scandium trialuminide (Al3Sc) (Pm-3m), off-center Ir_Sc by r2SCAN + defect scattering theory (remark: not checked against measurements) → residual resistivity increase per at.% of defects, dilute limit 29.9 μΩ cm per at.%
ZrAl (Cmcm), off-center C on Al's site by r2SCAN + defect scattering theory (remark: not checked against measurements) → isotropic average of the dilute-limit defect resistivity per at.% 46.9 μΩ cm per at.%, residual resistivity increase per at.% of defects along [100], dilute limit 17.9 μΩ cm per at.%, residual resistivity increase per at.% of defects along [010], dilute limit 66.3 μΩ cm per at.%, c-axis residual resistivity per atomic percent in the dilute limit 56.5 μΩ cm per at.%
TiSi2 (Fddd), Ag on Si's site, with a the shortest axis and c the longest by LAK + defect scattering theory (remark: not checked against measurements) → isotropic average of the dilute-limit defect resistivity per at.% 21.7 μΩ cm per at.%
NiAl (Pm-3m), Nb on Al's site by PBEsol + defect scattering theory (remark: not checked against measurements) → residual resistivity increase per at.% of defects, dilute limit 11.3 μΩ cm per at.%